DFT results

With r²SCAN + T-matrix and Boltzmann transport, we obtain for Nb on Si's site in 3C-SiC (F-43m) (charge +1, no free-carrier scattering, 1e20 defects/cm³) (remark: this method missed its lab check on dopants that give free carriers; the defect's scattering is probably a little low; may not be converged in the phonon mesh) a k<sub>L</sub> (T = 200 K) of 291 W/mK, a k<sub>L</sub> (T = 400 K) of 169 W/mK and a k<sub>L</sub> (T = 600 K) of 121 W/mK.